Relaxed structures from a DFT study of 4H-SiC (P63mc) with Mn on 6.25% of the Si sites (3.0×10²¹ cm⁻³); periodic array of neutral dopants, site beside 4 C (quasi-cubic), at the undoped r2SCAN lattice

They can include metastable forms, forms that only their symmetry keeps from distorting, and reference structures, such as a clean host or a free molecule. Many lattices were held, and may come from another functional.

A doped cell (MnSi15C16, net moment 3 μB), relaxed in r2SCAN on the undoped crystal's lattice:
{"group": "P3m1", "cell": {"a": 6.156, "c": 10.077}, "sites": [["C", "1a", 0, 0, 0.1932], ["C", "1a", 0, 0, 0.6882], ["C", "1b", "1/3", "2/3", 0.9378], ["C", "1c", "2/3", "1/3", 0.438], ["C", "3d", 0.0002, 0.5001, 0.188], ["C", "3d", 0.0007, 0.5004, 0.6864], ["C", "3d", 0.1668, 0.3336, 0.4383], ["C", "3d", 0.3476, 0.1738, 0.9357], ["Mn", "1a", 0, 0, 0.9977], ["Si", "1a", 0, 0, 0.4996], ["Si", "1b", "1/3", "2/3", 0.7495], ["Si", "1c", "2/3", "1/3", 0.2501], ["Si", "3d", 0.0004, 0.5002, 0.4996], ["Si", "3d", 0.0017, 0.5008, 0.0012], ["Si", "3d", 0.167, 0.334, 0.2502], ["Si", "3d", 0.3355, 0.1678, 0.7491]]}

A doped cell (MnSi15C16, net moment 3 μB), relaxed in r2SCAN on the undoped crystal's lattice:
{"group": "P3m1", "cell": {"a": 6.156, "c": 10.077}, "sites": [["C", "1a", 0, 0, 0.1876], ["C", "1a", 0, 0, 0.6874], ["C", "1b", "1/3", "2/3", 0.9358], ["C", "1c", "2/3", "1/3", 0.4453], ["C", "3d", 0.0004, 0.5002, 0.6878], ["C", "3d", 0.0118, 0.5059, 0.1848], ["C", "3d", 0.1667, 0.3334, 0.4387], ["C", "3d", 0.3329, 0.1665, 0.9378], ["Mn", "1c", "2/3", "1/3", 0.2497], ["Si", "1a", 0, 0, 0.0001], ["Si", "1a", 0, 0, 0.5005], ["Si", "1b", "1/3", "2/3", 0.7493], ["Si", "3d", 0.0004, 0.5002, 0.9986], ["Si", "3d", 0.0007, 0.5003, 0.5004], ["Si", "3d", 0.1659, 0.3317, 0.2513], ["Si", "3d", 0.3332, 0.1666, 0.7499]]}
